Calculated properties

Formula & Symmetry & System & Method & Remark & Result \\
\hline
SiHI$_{2}$* → SiI$_{2}$* + H* on the Si-terminated Mo$_{5}$Si$_{3}$(110) surface & - & - & RPBE//rev-vdW-DF2 & - & barrier height from the adsorbed reactant to the transition state 0.68 eV \\
otherwise bare Ge(001)-(2×1) & - & reaction CH3* + H* → CH4(g) (recombinative desorption) at neighbouring atoms of two dimers in one row (Ge-CH3 and Ge-H), in-plane supercell area 2.56 nm² & r2SCAN+rVV10 & this method missed its lab check on barriers & reaction barrier 2.63 eV; activation energy of the reverse reaction starting from the adsorbed products 1.96 eV \\
m-hafnium dioxide & - & Hf-site Mg paired with the H interstitial, spin-polarized, total moment 0 μB at charge state +1 and 1 μB at charge state 0 & HISS & one charge is never the lowest (negative U); one vibration describes it poorly; such values missed their lab check & effective mode energy in charge state +1, one-dimensional +1/0 configuration coordinate 83 meV; effective mode energy in charge state 0, one-dimensional +1/0 configuration coordinate 29 meV \\
aqueous-phase reaction between HF and Si(OH)$_{3}$(CH$_{2}$SiF$_{3}$) forming Si(OH)$_{3}$(CH$_{3}$) and SiF$_{4}$ & - & undissociated solutes at 1 mol L⁻¹ in pure water, no explicit solvent molecules & DLPNO-CCSD(T)/CBS//B3LYP-D4 plus ωB97M-V/SMD solvation & checked against only a few measurements; the continuum hydrates HF too weakly & ΔG at 25 °C -101.4 kJ/mol \\
gallium(III) phosphide & - & interstitial Cl diffusion, path: the lowest for long-range travel, charge -1 & DFT (PBEsol) & not checked against measurements & diffusion energy barrier 0.61 eV \\
hydroxylated monoclinic ZrO$_{2}$(-111) surface (4.5 bridging OH/nm²) & - & C atom (bonded to 2 H, C and Zn) of intact adsorbed ZnEt2, surface coverage 0.75 nm⁻² & r2SCAN ΔSCF on r2SCAN+rVV10 geometries & not checked against measurements; a bond of the surface opens & core-level binding-energy shift of C 1s with respect to C bonded to 2 H, C and Zn in ZnEt2 vapor -1.49 eV; initial-state contribution to ΔE$_{B}$(C 1s) relative to C bonded to 2 H, C and Zn in gas-phase Zn(C2H5)2 -0.20 eV; final-state (screening) part of the C 1s shift (relative to C bonded to 2 H, C and Zn in gaseous ZnEt2) -1.29 eV \\
[Zr(C$_{4}$H$_{3}$O$_{6}$)(OH)$_{2}$(H$_{2}$O)$_{2}$]⁻ anion in water & - & distorted pentagonal bipyramidal, singlet, ligand bound by 1 alcohol O, 1 alcohol OH and 1 carboxyl O, protonated at coordinated alcohol O; ligand, in any protonation state: L-tartrate & B3LYP-D4/C-PCM with no outer waters & - & internuclear distance between the most positively charged H and the O bonded to it 0.971 Å; ZPE 408.3 kJ/mol; CN_Zr 7 \\
tausonite (strontium titanium oxide) & - & Ti-site Ge & HSE06 hybrid DFT & a further charge may be stable & single stable charge state of the dopant 0.00 e \\
sapphire (aluminium oxide) & - & O-site F paired with Al-site Zn, energetically preferred configuration in each charge state & HSE06 hybrid DFT & not checked against measurements & relaxation volume for q = +1, E$_{F}$ at the VBM 7.2 Å^3; charge-state +1 relaxation volume, Fermi level pinned to the conduction band edge 15.4 Å^3 \\
InGaZnO$_{4}$ (amorphous, 6.9 surface OH per nm²) & - & Cl atom (in ClH2OSi; bonded to Si; accepting an H bond from O) of the adsorbed product of the step O-SiHCl2* + H2O → O-SiHCl(OH)* + HCl (earlier: SiHCl3 binds at O-H and loses Cl as HCl), surface coverage 0.86 nm⁻² & r2SCAN ΔSCF on r2SCAN+rVV10 geometries & its lab check passed, but had no case like this; one small patch, and a learned potential made the glass; the surface is metastable, as it has a lower form; the product may have lower forms & Cl 2p3/2 binding energy (referenced to the vacuum level of the adsorbate-free surface, calibrated to one measured line) 204.43 eV \\
amorphous In-Ga-O with In:Ga = 2:1 & - & O atom (bonded to 2 In and 1 Ga; to 3 In and 1 Ga without the defect; 3.07 Å from the defect) at interstitial H (charge -1; as a hydroxyl; nearest metals Ga at 2.4 Å, In at 2.5 Å, In at 2.7 Å, In at 2.9 Å and In at 3.0 Å) & HSE06 on r2SCAN geometries & such values missed their lab check; a learned potential made the glass; the structure isn't a minimum in HSE06; it may ionize in a larger cell; metals trap two of the electrons, and in HSE06 such forms are almost never as stable as charge +1 & oxygen-17 quadrupolar coupling C_Q 4.30 MHz \\
gaseous Zr(OMe)4(PH3)⁻ & - & doublet, anion of: tetramethoxo(phosphine)zirconium & ωB97X-D3(BJ) & the ion is at best metastable & min. Zr-O distance (centre to ligand) 2.010 Å; longest centre–ligand distance r$_{max}$(Zr–O) 2.036 Å; Zr-P internuclear distance 2.693 Å; smallest ∠(O–Zr–O) 92 °; maximum O-Zr-O angle 163 °; smallest O–Zr–P valence angle 81 ° \\
tantalum metal & Im-3m, #229 & Ni randomly substituted for Ta, 12.0 defects per 100 lattice sites & DFT (PBEsol) & - & minimum interatomic distance r$_{min}$ for Ni-Ni pairs 2.67 Å; smallest separation between any nickel atom and its nearest tantalum neighbour 2.56 Å; minimum interatomic distance r$_{min}$ for Ta-Ta pairs 2.67 Å \\
hydroxylated wurtzite ZnO(0001), OH_br density = 5.6 nm⁻² (br = bridging) & - & reaction O-In(acac)2* + H2O → O-In(OH)(acac)* + Hacac (co-reactant's ligand exchange; following O-H* + In(acac)3 → O-In(acac)2* + Hacac; the grafted In is bonded to one O and one OH of the surface), in-plane supercell area 1.08 nm² & transition-state theory on RPBE//r2SCAN+rVV10 & r2SCAN+rVV10 missed its lab check on barriers; a lower path may exist; the polar slab has an unscreened field; this method's largest rise lies between other states & decadic logarithm of the rate per available site in 1/s, from the gas phase over the barrier, at 1 Torr and 200 °C -1.2; decadic logarithm of the rate per available site in 1/s, from the gas phase over the barrier, at 1 Torr and 300 °C -0.7; decadic logarithm of the rate per available site in 1/s, from the gas phase over the barrier, at 1 Torr and 400 °C -0.3; log10(k/s⁻¹) from an intermediate at 100 °C 4.8; log10(k/s⁻¹) from an intermediate at 200 °C 6.6; log10(k/s⁻¹) from an intermediate at 300 °C 7.8 \\
titanium interstitial in amorphous Al$_{2}$O$_{3}$ & - & most stable site in each amorphous cell, cell-averaged & r2SCAN+rVV10 on r2SCAN geometries & not checked against measurements; a learned potential made the glass; charge or spin leaves the guest in some cells & charge-state transition level (2+/1+) referenced to the VBM 3.37 eV; charge-state transition level (1+/0) referenced to the VBM 3.93 eV \\
amorphous Ga-Zn-O with Ga:Zn = 5:1 & - & Ga atom (bonded to 5 O; 3.66 Å from the defect) at an O vacancy holding one H (charge -1; as H on metal; the missing O was bonded to 3 Ga; nearest metals Ga at 1.5 Å, Ga at 1.5 Å, Ga at 1.8 Å, Ga at 3.3 Å and Ga at 3.5 Å) & r2SCAN meta-GGA & not checked against measurements; a learned potential made the glass; metals trap two of the electrons; without the cell's charged background, about 0.2 eV higher per unit of positive charge; with the core hole its sign may differ & Ga 1s binding energy shift without final-state effects, relative to the Ga average in the defect-free film 0.08 eV; initial-state gallium 1s core-electron binding energy minus that of the same atom without the defect -0.03 eV \\